Calculations on a Si atom (bonded to 3 O at 1.55 to 1.56 Å; 0.0 Å from the defect's centre; 3.3 Å into the amorphous SiO2 from the interface) at a Si dangling bond (backed by three O) (charge +1; 3.3 Å into the amorphous SiO2 from the interface) in a stack of SiO2-covered Si(001) (model #3) with hybrid DFT (HSE06) (remark: one small model of the interface) yield an IAO partial charge on Si in the ground state of 1.93 e.